r2SCAN+D3(BJ) run on Ga₃AlS₄F₄ [P3m1] finished: orientationally averaged effective hole mass (harmonic average) = 1.905 m0, GaSF–AlSF mixing energy (P3m1 endmembers as reference) = 0.561 meV per atom
SCAN run on SrH₄N₂(001) slab [I4₁/amd], slab thickness = 13.6 Å (remark: doubtful: it includes the strain energy of another functional's geometry) finished: surface energy σ = 0.41 J/m2